According to DFT-r2SCAN, palladium at the aluminum position (Pd_Al) in InAl3As4 (P-43m) (atomically ordered alloy) (remark: this charge state isn't settled) has a nearest-neighbour Pd–As distance, charge state -1 of 2.48 Å and a magnitude of the Pd displacement from its lattice site for defect charge -1 of 0.05 Å.

At the HSE06 ΔSCF on r²SCAN+rVV10 geometries level, an S atom (bonded to H and C, and to Ga of the surface) of intact adsorbed EtSH on pristine In0.5Ga0.5As (110) facet (surface concentration Γ = 0.69 nm⁻²) (remark: its lab check passed, but had no case like this; the alloy is an ordered stand-in) shows a S 2p3/2 core-level binding energy (CLBE, from the surface's pre-adsorption vacuum level, aligned to one measured peak) of 168.52 eV.

At the HSE06-D3(BJ)//r²SCAN+rVV10 with a CCSD(T) cluster correction level, the reaction N-H* + AlH3(NEtMe2) → N-AlH2(NEtMe2)* + H2 (first ligand exchange) on β-Si3N4(0001) with 6.0 NH2 and 6.0 NH per nm² (1.50 nm² cell) (remark: r2SCAN+rVV10 missed its lab check on barriers) shows an E_a (from the adsorbed state) of 1.21 eV, an E(TS) − E(separated reactants) of 0.37 eV and a reverse activation energy relative to the adsorbed products of 1.29 eV.

At the r²SCAN+rVV10 level, a loss peak (mostly the umbrella of CH3 bonded to Si) in the infrared difference spectrum (after less before, reacting groups only, field normal to the surface, 20 cm-1 line width) of the step O-SiMe3* + GaMe3 → O-GaMe2* + SiMe4 (earlier: SiMe3(NMe2) binds at O-H and loses NMe2 as HNMe2) on α-cristobalite SiO2(101) surface with 4.9 single silanol groups per nm² (1.6 nm² supercell) (remark: such values missed their lab check in r2SCAN+rVV10; the product may have lower forms) shows a ν̃_harm of 1274 1/cm.

According to rev-vdW-DF2, CH3CH2OH* → CH3CH2O* + H* on Ru(0001) with 0.6 p-cymene molecules per nm² preadsorbed (1.59 nm² cell, cymene: p-cymene) (remark: this method missed its lab check on clean surfaces' barriers; the clean surface's cell may differ in width) has an E_TS(covered) − E_TS(clean), both relative to the gas phase of -0.12 eV.

According to rev-vdW-DF2//r²SCAN+rVV10, the etch step (*Si)2(*SiH)Ge(OH) + H2O(g) + H2O(g) → (*Si)2Ge(OH)2 + *SiH2 + H2O(g) (H2O breaking the Ge-Si dimer bond, with a second H2O as the proton's relay) on Si0.5Ge0.5(100)-2×1 with one H saturating the dangling bond of each dimer atom (central Ge with r(Ge–O) = 1.81 Å and r(Ge–Si) = 2.40, 2.41, 2.46 Å before reaction, scissile bond 2.46 Å, A_cell = 1.22 nm²) (remark: r2SCAN+rVV10 missed its lab check on barriers; a lower path may exist; one random arrangement of the alloy; the saddle may be that of another motion) has an energy barrier from the adsorbed reactants to the transition state of 1.46 eV, a ΔE‡ measured from the separated reactants of 0.56 eV and a reverse activation energy relative to the adsorbed products of 1.11 eV.

According to DFT-HSE06, O interstitial near SiO2 on polar-face 4H-SiC (3.9 Å into the amorphous SiO2 from interface 2, the C face, (000-1), of 4H-SiC against SiO2, bonded to 2 Si at charge 0, bonded to 2 Si at charge -2, Fermi level at the VBM of 4H-SiC, against O2 molecules) (remark: one site in one model; its rebonding leaves an atom further out short of a bond; the defect moves or rebonds away from this site; not checked against measurements) has an E_f (q = 0) of 1.83 eV and an E_f (q = -1) of 2.11 eV.

At the optB88-vdW//rev-vdW-DF2 level, c-[C(CH2)CHCHCHCH]* + O* → c-[C(CH)CHCHCHCH]* + OH* on Rh(100) (remark: not checked against measurements) shows a ΔE of reaction with adsorbates at infinite separation of 0.33 eV.